{"compound": "pristine (0001) facet of Co", "system": "ordered monolayer of the amine C4H11N (R-NH2 → RNH2*, R = butyl), 3.81 molecules/nm², 1 per cell", "method": "BEEF-vdW on rev-vdW-DF2 geometries", "remark": "not checked against measurements", "reaction energy per molecule (from the uncoated surface and the gas, negative if favourable) [eV]": -0.56, "work function of the uncoated surface [eV]": 5.13}
{"compound": "fluorinated ZnO(10-10) in the wurtzite structure, 11.9×10¹⁴ F/cm²", "system": "ligand transfer F* + HI → I* + HF, which hands I to a top Zn atom (originally bonded to 4 F and 1 O), surface unit cell of 1.34 nm²", "method": "r²SCAN+rVV10", "remark": "not checked against measurements; the surface is metastable, as it has a lower form", "adsorption energy before reaction (negative if bound) [eV]": -0.44, "reaction energy (from the separated reactants to the separated products) [eV]": -0.80, "reaction energy (from the separated reactants to the adsorbed products, before desorption) [eV]": -1.06, "desorption energy of the gaseous product [eV]": 0.26}
{"compound": "a 4-layer stack of WS2 in AbA CaC AbA BcB stacking", "system": "sites lettered from the bottom, anions in capitals", "method": "r²SCAN+rVV10", "remark": "not checked against measurements", "valence band maximum relative to the vacuum above (at Γ) [eV]": -5.412, "share of the valence band maximum on layer 1 from the bottom [%]": 8, "share of the valence band maximum on layer 2 from the bottom [%]": 31, "share of the valence band maximum on layer 3 from the bottom [%]": 44, "share of the valence band maximum on layer 4 from the bottom [%]": 16, "conduction band minimum relative to the vacuum above (at 0.53 of the way from Γ to K) [eV]": -4.110}
{"compound": "V_O defect in the interface region of a-HfO2 on a-In3GaZn2O8", "system": "depth in a-In3GaZn2O8 = 1.2 Å, relative to interface 1", "method": "HISS", "remark": "one site in one model; the glass itself may hold the carrier; the defect moves or rebonds away from this site; a lower structure may be missing; the same calculation in HSE06 missed its lab check", "transition level above valence band of amorphous In3GaZn2O8 (+2/0) [eV]": 2.86}